Computed values

Formula; Symmetry; System; Method; Computed photodiode band gap [eV]
CaGeO3 wollastonite; P-1; wavelength: 248, thickness: 2000, diameter: 50, bias: 3, gap: HSE06, bands: semilocal; HSE06, with r²SCAN's spin-orbit correction; 5.42
Tl2GeS3; P-1; -; HSE06, with r²SCAN's spin-orbit correction; 2.13
barium tetragermanate; P321; -; HSE06, with r²SCAN's spin-orbit correction; 5.22
Cd2InNaS4; Cm; -; HSE06, with r²SCAN's spin-orbit correction; 2.22
calcium dialuminate; C2/c; -; HSE06, without spin-orbit coupling; 5.83
cubic perovskite KO3Pa; -; -; HSE06, with r²SCAN's spin-orbit correction; 4.34
strontium selenogallate; Cccm; -; HSE06, with r²SCAN's spin-orbit correction; 2.74
Ca2CeO4; Pbam; -; HSE06, with r²SCAN's spin-orbit correction; 4.05
tribarium silicate; I4/mcm; -; HSE06, with r²SCAN's spin-orbit correction; 4.99
Mg3Te4Zn; P-43m; -; HSE06, with r²SCAN's spin-orbit correction; 2.56
orthorhombic indium monosulfide; -; -; HSE06, with r²SCAN's spin-orbit correction; 1.81
CdGa4Sb4Se; R3m; -; HSE06, with r²SCAN's spin-orbit correction; 0.59